Calculated properties

PH2(a) → PH(a) + H(a) on the Ir(111) facet by harmonic transition-state theory on optB88-vdW//rev-vdW-DF2 (remark: the same calculation in rev-vdW-DF2 missed its lab check on barriers) -> decadic logarithm of the forward rate coefficient in s⁻¹ at 200 °C 10.2, decadic logarithm of the forward rate coefficient in s⁻¹ at 300 °C 10.7, decadic logarithm of the forward rate coefficient in s⁻¹ at 400 °C 11.0, log10(k_rev/s⁻¹) at 300 °C, per site at unit coverages 5.3
Si27C18O45H54 model of organosilicate glass (SiCOH) with a methyl-to-silicon ratio of 2:3, one H2 molecule, in the limiting constriction of one cell, whose centre lies 1.58 Å from the nearest atom of the undistorted network, shortest contact 2.11 Å for H···H by transition-state theory on r2SCAN+rVV10 (remark: not checked against measurements; the glass is a bond-switching model; uncertain by an order of magnitude or more; a real film may be far more permeable) -> log10 of that cell's dilute-gas permeability in mol/(m s Pa) at 25 °C -14.5, log10 of that cell's dilute-gas permeability in mol/(m s Pa) at 200 °C -13.8, log10 of that cell's dilute-gas permeability in mol/(m s Pa) at 400 °C -13.3
Si-N bond-breaking reaction in wet etching of silicon nitride by aqueous HF plus H3O⁺ (cluster model Si(NH2)3-NHSi(NH2)3), with 3 extra water molecules treated explicitly, 1 mol L⁻¹ preassembled etchant, via an associative pathway by r2SCAN-D4/SMD//B3LYP-D4 (remark: this method missed its lab check; probably overstates the barrier, as another protonated group would leave first; ωB97M-V's Si-N barriers are far below those from measured etch rates) -> Gibbs free energy barrier at 25 °C (largest rise from the reactants or any preceding minimum) 53.8 kJ/mol, log10 of the Eyring rate constant per bond (s⁻¹) at 25 °C and 1 M preassociated etchant 3.4
interstitial H near the interfaces of HfO2 on an interfacial SiO2 layer on Si(001), Δz = 0.7 Å into Si from interface 1 (top (001) face, Si against SiO2), 2 Si bonded in the +1 state, 1 Si in the -1 state by hybrid DFT (HSE06) (remark: one site in one model; a metastable level; this method missed its lab check; includes rebonding) -> vertical charge transition level above the Si VBM (charge 0 → +1) 0.48 eV, E_rel (q: 0 → +1, after the vertical transition) 0.44 eV, mass-weighted displacement ΔQ between charge states +1 and 0 2.6 amu^½ Å
solid Al2(C12H18N2O2)(Me)4 (C12H18N2O2 has SMILES CC([O-])=CC(C)=NCCN=C(C)C=C(C)[O-]), molecular crystal, space group P-1, 1 formula unit per primitive cell by r2SCAN-D4//rev-vdW-DF2 (remark: the same calculation in rev-vdW-DF2 missed its lab check on differences between like compounds) -> vibrationless sublimation energy Δ_subE at 0 K 150.4 kJ/mol, molar enthalpy of sublimation at T = 298 K 145.3 kJ/mol, van der Waals (D4) contribution to the static-lattice sublimation energy 89.4 kJ/mol
As + Zr system (two neutral atoms in free space), lowest potential curve found, separated-atom asymptote set to zero by scalar-relativistic PBE0 (remark: not checked against measurements) -> V(r = 0.7 Å) 630.3 eV, V(r = 0.8 Å) 382.6 eV, V(r = 0.9 Å) 244.0 eV, V(r = 1 Å) 159.2 eV, V(r = 1.1 Å) 104.2 eV, V(r = 1.2 Å) 67.93 eV
reaction of HF with Si(OSiH3)3–OH (model compound for SiO2) that cleaves the Si–O linkage in aqueous solution, 3 additional explicit water molecules, 1 M etchant, associative mechanism by r2SCAN-D4/SMD//B3LYP-D4 (remark: this method missed its lab check; the change with temperature is unreliable) -> log10 of the Eyring rate constant per bond (s⁻¹) at 80 °C and 1 M etchant 3.4
an antiparallel bilayer of SnS2 on ZrS2 sliding from AbC AcB to AbC BaC stacking, sites lettered from the bottom, anions in capitals, strained to a common lattice by rev-vdW-DF2 (remark: not checked against measurements) -> lattice parameter a 3.667 Å, change in the electrostatic potential step (top vacuum minus bottom vacuum) -80.7 mV, switchable 2D polarisation (half the magnitude of the change in vertical dipole per unit area) 0.357 pC/m